Sb-121 Moessbauer spectrometry of CaAu3Sb2 [Immm, no. 71] was studied in DFT-r2SCAN, where its mean isomer shift against InSb equals -0.76 mm/s.
Sb-121 Moessbauer spectrometry of Sb2(SO4)3 [P2_1/c, no. 14] was studied in DFT-r2SCAN, where its mean isomer shift against InSb equals -9.12 mm/s.